First-principles data

- Al4 Fe17 Ga4 V7 (space group No. 139): r²SCAN K0 151 GPa
- O11 Sr1 Ta4 (space group No. 182): r²SCAN E_form -3.22 eV per atom
- Co1 Fe3 Si4 (space group No. 1): r²SCAN K0 226 GPa
- La3Cu3BiSb3 (space group R3c), temperature: 900, bands: hse06, carriers: holes, doping: 19: strained cells' stresses (r2SCAN) longitudinal (P-wave) modulus fed into AMSET 135 GPa
- Al4 Be6 C11 N4 Si8 (space group No. 156), temperature: 300: r2SCAN+rVV10 r2SCAN-BTE orientationally averaged lattice thermal conductivity at 300 K in the isotopically pure limit 122.10 W m-1 K-1, four-phonon contribution to the total scattering rate of heat-carrying phonons at 300 K (BTE, r2SCAN) 2.1 %, r2SCAN BTE mean free path Λ50 at 50% thermal conductivity accumulation at 300 K 162.4 nm
- Fe23 Hf6 (space group No. 225): r²SCAN V/N 13.6 A^3/atom
- Al3 As4 In1 (space group No. 121): Boltzmann equation in r2SCAN+rVV10 r2SCAN Boltzmann-transport lattice thermal conductivity anisotropy (highest/lowest direction) at 300 K 1.35, lowest principal lattice thermal conductivity at 300 K from the phonon Boltzmann equation with r2SCAN force constants 19.15 W m-1 K-1, ⟨Γ/ω⟩ (phonon BTE, r2SCAN, 300 K) 0.37 %, direction-averaged lattice thermal conductivity κL at 300 K from dispersion-corrected r2SCAN 23.6 W m-1 K-1
- B4 Nb1 Y1 (space group No. 47): r²SCAN E_form -0.73 eV per atom
- YWB4 (space group Pbam): r²SCAN K0 228 GPa
- In1 Si1 Te3 (space group No. 148): HSE06+D3 frequency of the highest-intensity Raman-active mode at the HSE06 level 123 cm-1, dS/dΩ of the strongest Raman line with ω > 50 cm⁻¹ (HSE06) 36612.0 10⁻⁹ per cm and steradian, total Raman scattering efficiency above 50 cm⁻¹ (HSE06, LO modes excluded) 46038.8 10⁻⁹ per cm and steradian, area of the most intense Raman band as a percentage of the total spectral area (HSE06) 80 %, frequency of the highest optical mode at Γ calculated with the HSE06 hybrid functional, neglecting LO–TO splitting 506 cm-1
- Ba5 Cu7 K7 O12 (space group No. 8): r2SCAN+U modulus of rigidity 22 GPa, tensile modulus 58 GPa
- MnRhSn (space group P63/mmc): r²SCAN modulus of rigidity 38 GPa, tensile modulus 106 GPa
- Na3TaNb2O6 (space group P63/mmc), temperature: 300: r²SCAN r2SCAN-BTE orientationally averaged lattice thermal conductivity at 300 K in the isotopically pure limit 28.15 W m-1 K-1, four-phonon contribution to the total scattering rate of heat-carrying phonons at 300 K (BTE, r2SCAN) 5.6 %, r2SCAN BTE mean free path Λ50 at 50% thermal conductivity accumulation at 300 K 48.5 nm
- Cu1 Hf2 Sc1 Te2 Ti3 (space group No. 38): r2SCAN+rVV10 V/N 19.0 A^3/atom
- Lu2CdO4 (space group Fd-3m), (100) surface: r²SCAN (remark: may be polar) specific surface energy 1.53 J m⁻²
- Ge2 Si1 (space group No. 96): r2SCANh, of the electrons alone, at long wavelengths double refraction 0.358, real part of the refractive index 4.472